Simulation summary

CrPb2 in P6_222 by AM05 (remark: not the ground state) → density of states within about 0.2 eV of the Fermi level 0.620 states/eV per atom, spin polarisation near the Fermi level 2.45 %, largest spin moment on one atom 3.845 μB
Ti2VSi2Ge in Cmmm by PET-MAD-S 1.6 (machine-learned potential) → bulk modulus 132 GPa
AsRhF6 in R-3 by DFT (PBEsol) → static dielectric constant 17.5
V2STe3 in P-3m1 by optPBE-vdW → net magnetic moment 0.27 μB/atom
TaBiO5 in C2/c by BLYP (remark: doubtful: it includes the strain energy of another functional's geometry) → formation energy -1.74 eV/atom
Mg4SSeTe2 in Cm by SevenNet-0 (machine-learned potential) → lowest optical phonon at the zone centre (negative if imaginary) 52.35 cm⁻¹
TeAsBr in P3m1 by r2SCAN+D3(BJ) → formation energy -0.34 eV/atom
BaCaBiF in P4/nmm by DFT-LDA (remark: without LO-TO splitting) → highest zone-center phonon frequency 225 cm-1
PdSi2 in I4/mcm by hybrid DFT (HSE06) → lowest optical phonon at the zone centre (negative if imaginary) 81.44 cm⁻¹
VMnAl in I4mm by DFT (PBEsol) → elastic constant C13 125.5 GPa, elastic constant C33 285.6 GPa, elastic constant C44 87.37 GPa, Poisson's ratio (Hill average) 0.279, longitudinal speed of sound in a polycrystal 7.377 km/s, transverse speed of sound in a polycrystal 4.082 km/s
HfMoC in Fmmm by DFT (PBEsol) → volume 12.7 Å³/atom
ZrZn2Ga in I4/mmm by PET-OMAD-S (machine-learned potential) → shear modulus (Hill average) 25.83 GPa, Young's modulus (Hill average) 70.94 GPa, elastic constant C11 140.8 GPa, elastic constant C12 88.17 GPa, elastic constant C13 79.91 GPa, elastic constant C33 93.41 GPa
A15 V3Pd in Pm-3n by hybrid DFT (HSE06) → density of states within about 0.2 eV of the Fermi level 1.131 states/eV per atom
KInO2 in P6_3/mmc, +2% (11-20) biaxial strain, out-of-plane dimension fixed by MACE-MPA-0 (machine-learned potential) (remark: without LO-TO splitting) → highest zone-center phonon frequency 469 cm-1
GaAl5P6 in P-4m2, external pressure of 4 GPa by M08-SO → calculated smallest direct gap 4.105 eV
Mg2Pb2SnS5 in R3m, external pressure of 1 GPa by SOGGA → volume 21.4 Å³/atom